First-principles data

compound, system, functional, remark, result
sapphire (Al2O3), "Ni interstitial (Ni(i)), charge +1, spin 1/2, about Ci symmetry, nucleus: Al with 6 O at 1.84 to 1.99 Å, 3.68 Å from the atom with the most spin, mean of 2 alike", DD-PBE0 on HSE06 geometries, the isotropic part lacks core polarization, isotropic hyperfine parameter a for ²⁷Al 3.22 MHz; ²⁷Al dipolar hyperfine coupling b (A∥ = a_iso + 2b) 0.60 MHz
"amorphous multicomponent oxide with In, Ga and Zn cations in a mole ratio of 2:1:1", "H atom (of a hydroxyl; nearest O at 0.982 and 1.80 Å; its O has In at 2.08 Å (which has 6 O), In at 2.29 Å (6 O), In at 2.51 Å (7 O)) at interstitial H (charge +1; as a hydroxyl; nearest metals Zn at 2.5 Å, In at 2.5 Å, Ga at 2.7 Å, In at 2.7 Å and In at 2.9 Å)", HSE06 on r2SCAN geometries, "such values missed their lab check, which had only other elements; a learned potential made the glass; includes a lasting rearrangement of the glass", ²H quadrupole coupling constant C_Q 0.239 MHz; quadrupolar asymmetry parameter ηQ 0.08